DFT-r2SCAN gives trigonal Li5Se12Ta6 in P-31m, no. 162 a modulus of rigidity (G) of 48 GPa and a Young modulus of 116 GPa.
DFT-r2SCAN predicts that tetragonal AlBiO3 in I4/m, no. 87 has a modulus of rigidity (G) of 57 GPa and a Young modulus of 139 GPa.
DFT-r2SCAN predicts that orthorhombic Sn2Ta in Fddd, no. 70 has a modulus of rigidity (G) of 53 GPa and a Young modulus of 137 GPa.
DFT-r2SCAN predicts that hexagonal Al2FeSi in P63/mmc, no. 194 has a modulus of rigidity (G) of 83 GPa and a Young modulus of 212 GPa.
DFT-r2SCAN gives Cu3S2 in P-421m a modulus of rigidity (G) of 31 GPa and a Young modulus of 84 GPa.
DFT-r2SCAN predicts that L12 LuPt3 in Pm-3m has a modulus of rigidity (G) of 87 GPa and a Young modulus of 227 GPa.
r2SCAN+rVV10 predicts that trigonal AlCsN5Si2W in P3m1, no. 156 has a modulus of rigidity (G) of 20 GPa and a Young modulus of 50 GPa.
DFT-r2SCAN gives triclinic tungsten trioxide in P1, no. 1 a modulus of rigidity (G) of 22 GPa and a Young modulus of 56 GPa.
DFT-r2SCAN predicts that Hf3WC4 in R-3m has a modulus of rigidity (G) of 210 GPa and a Young modulus of 503 GPa.
r2SCAN+rVV10 predicts that hexagonal sodium magnesium hydride in P63/mmc, no. 194 has a modulus of rigidity (G) of 19 GPa and a Young modulus of 48 GPa.
r2SCAN+rVV10 gives wurtzite-derived zinc antimony nitride a modulus of rigidity (G) of 69 GPa and a Young modulus of 180 GPa.
r2SCAN+rVV10 predicts that monoclinic Cu2Se3SnTeZn in Cm, no. 8 has a modulus of rigidity (G) of 26 GPa and a Young modulus of 68 GPa.